## tetragonal BaAuZn2Ge in I4mm, In_{Au} center, 1 of 5 replaced
BEEF-vdW results
energy of substitution: 0.62 eV

## ZnTa2N4 in I41/amd, Cu substituting for Zn, 1 in 4
OFR2 results
remark: doubtful: it includes the strain energy of another functional's geometry
energy of substitution: 2.03 eV

## cubic Nb3In in Pm-3n, Pb_{In} center, 1 of 8 replaced
HSE06 results
remark: doubtful: it includes the strain energy of another functional's geometry
energy of substitution: 0.20 eV

## triclinic Ca2NiTe4O10Cl2 in P-1, Sb_{Te} center (4-fold site), 1 of 8 replaced
r2SCAN results
remark: doubtful: the cell isn't fully relaxed
energy of substitution: 0.09 eV

## triclinic ordered Si0.5Ge0.25Sn0.25 in P1, As_{Sn} center (next to 4 Si), 1 of 8 replaced
MACE-MPA-0 (machine-learned potential) results
energy of substitution: -0.53 eV

## tetragonal digallium pentatelluride in I4/m, Ir_{Te} center (3-fold site), 1 of 20 replaced
PET-OMat-S (machine-learned potential) results
energy of substitution: 2.35 eV

## tetragonal Cu2HgSnTe4 in I-42m, W_{Cu} center, 1 of 8 replaced
PBEsol results
remark: doubtful
energy of substitution: 3.17 eV

## stannite-type Cu2HgGeS4, Nb_{Hg} center, 1 of 5 replaced
r2SCAN+D3(BJ)-ATM results
energy of substitution: -0.02 eV

## Rh2AgSe4 in I41/amd, Te substituting for Se, 1 in 16
PBEsol results
energy of substitution: 0.17 eV

## monoclinic Mg2InAl3O8 in C2/m, Si_{Al} center (4-fold site), 1 of 6 replaced
PBEsol results
energy of substitution: 2.92 eV

## Sc3Pd2Ge4 in C2/m, As substituting for Ge (9-fold site), 1 in 12
SevenNet-l3i5 (machine-learned potential) results
energy of substitution: -0.28 eV

## tetragonal dihafnium silicide in I4/mcm, Nb_{Hf} center, 1 of 16 replaced
PBEsol results
energy of substitution: 0.17 eV